With r²SCAN+D3(BJ), we obtain for LiAgP2 (C2/m) a computed direct band gap of 1.567 eV.

Calculations on CuInSn (P21/m) with PBEsol yield a V/N of 21 Å³ per atom.

With HSE06, we obtain for Ta4CuPtAl4 (Amm2) a formation energy from the elements of -0.4 eV atom⁻¹.

Calculations on HfNi6Ge (P-6m2) with MACE-MPA-0 (machine-learned potential) yield a formation energy from the elements of -0.3 eV atom⁻¹.